{"formula": "PuPt", "sg": "R-3m", "xc": "DFT-PBEsol", "remark": "not the ground state", "ΔE relative to Cmcm [meV/atom]": 375.4, "Poisson's ratio (Voigt–Reuss–Hill average)": 0.324, "longitudinal sound velocity v_l (polycrystalline) [km s⁻¹]": 3.015, "v_t (polycrystal) [km s⁻¹]": 1.538, "elastic-constant Debye temperature T_D [K]": 196.6}
{"formula": "Al3GaN3P", "sg": "P1", "xc": "PBE0", "remark": "doubtful: it includes the strain energy of another functional's geometry", "energy relative to the Pm ordering [meV/atom]": -13.62}